DFT results

cubic CaF2, lanthanum-for-calcium substitution neighboring the fluorine self-interstitial, defect charge of 0 | r2SCAN (remark: such values missed their lab check, which had only other elements) | initial-state F 1s binding-energy shift from the perfect crystal (one atom 1.2 Å from the defect's centre) -1.04 eV | initial-state F 1s binding-energy shift from the perfect crystal (mean over 4 atoms 2.1 Å from the defect's centre) 0.42 eV | initial-state Ca 2p binding-energy shift from the perfect crystal (mean over 2 atoms 3.0 Å from the defect's centre) 0.18 eV | initial-state F 1s binding-energy shift from the perfect crystal (mean over 4 atoms 3.3 Å from the defect's centre) 0.42 eV | initial-state F 1s binding-energy shift from the perfect crystal (mean over 4 atoms 3.4 Å from the defect's centre) -0.09 eV